pristine p(2×2)-reconstructed Si(100) with buckled dimers, C atom (in C8H21N2Si; bonded to 3 H and C; one of 6 alike) of reacted SiH2(NHtBu)2 (split into C8H21N2Si (on Si) and H (on Si)), coverage 0.42 per nm² | r²SCAN on r²SCAN+rVV10 geometries (remark: other products may be lower) | C Bader charge (ground state): -0.05 e | QTAIM charge of C in the presence of the core hole, including the hole's charge: -1.13 e | increase in the adsorbate's Bader electron population with the core hole (an overestimate of the charge transfer): 0.23 | range of initial-state C 1s core-level shifts among like atoms (max − min): 0.46 eV
hydroxyl-covered (0001) face of alpha-Al2O3 bearing 15.3 bridged OH groups per square nanometre, C atom (in a molecule with no bond to the surface; bonded to 3 C and Ru; one of 2 alike) of intact adsorbed tricarbonyl(2,3-dimethylbutadiene)ruthenium, coverage 0.73 per nm² | r²SCAN on r²SCAN+rVV10 geometries | C Bader charge (ground state): -0.12 e | QTAIM charge of C in the presence of the core hole, including the hole's charge: -1.19 e | increase in the adsorbate's Bader electron population with the core hole (an overestimate of the charge transfer): 0.06
surface-hydroxylated m-ZrO2(-111) (4.5 OH_br/nm²), C atom (bonded to H, 2 C and Hf; C-C 1.46 Å, C-Hf 2.42 Å) of intact adsorbed HfCp2Cl2, coverage 0.75 per nm² | r²SCAN on r²SCAN+rVV10 geometries (remark: partly dissociated, with a bond stretched by over 18%; at best metastable, as a reacted form is lower; a bond of the surface opens) | C Bader charge (ground state): -0.36 e | QTAIM charge of C in the presence of the core hole, including the hole's charge: -1.29 e | increase in the adsorbate's Bader electron population with the core hole (an overestimate of the charge transfer): 0.14
α-cristobalite SiO2(101) surface with 4.9 single silanol groups per nm², C atom (in C10H15Sr; bonded to 3 C and Sr; one of 5 alike) of reacted Sr(C5Me5)2 (split into C10H15Sr (on O) and C10H16 (with H from the slab, with no bond to the surface)), coverage 0.61 per nm² | r²SCAN on r²SCAN+rVV10 geometries (remark: other products may be lower) | C Bader charge (ground state): -0.11 e | QTAIM charge of C in the presence of the core hole, including the hole's charge: -1.24 e | increase in the adsorbate's Bader electron population with the core hole (an overestimate of the charge transfer): 0.07 | range of initial-state C 1s core-level shifts among like atoms (max − min): 0.08 eV
clean monoclinic HfO2(001) slab, C atom (in C4F4; bonded to F and 2 C) of reacted hexafluorobutadiene (split into C4F4 (on Hf and O) and 2 × F (on Hf)), coverage 0.95 per nm² | r²SCAN on r²SCAN+rVV10 geometries (remark: the surface is metastable, as it has a lower form; other products may be lower; less sure, as electrons probably drifted into a level that the hole pulls down) | QTAIM charge of C in the presence of the core hole, including the hole's charge: -0.48 e | increase in the adsorbate's Bader electron population with the core hole (an overestimate of the charge transfer): 0.38
bare GaAs(110), C atom (bonded to F and 2 C; one of 2 alike) of intact adsorbed hexafluorobutadiene, coverage 0.74 per nm² | r²SCAN on r²SCAN+rVV10 geometries | C Bader charge (ground state): 0.54 e | range of initial-state C 1s core-level shifts among like atoms (max − min): 0.11 eV
amorphous Ta2O5 with 4.7 OH per nm², C atom (in C4H13N2OTi; bonded to 3 H and N; C-N 1.47 Å; one of 2 alike) of the adsorbed product of the step O-Ti(NMe2)3* + H2O → O-Ti(NMe2)2(OH)* + HNMe2 (earlier: Ti(NMe2)4 binds at O-H and loses NMe2 as HNMe2), coverage 0.79 per nm² | r²SCAN on r²SCAN+rVV10 geometries (remark: one small patch, and a learned potential made the glass; the surface is metastable, as it has a lower form; the product may have lower forms) | C Bader charge (ground state): 0.28 e | QTAIM charge of C in the presence of the core hole, including the hole's charge: -0.77 e | increase in the adsorbate's Bader electron population with the core hole (an overestimate of the charge transfer): 0.17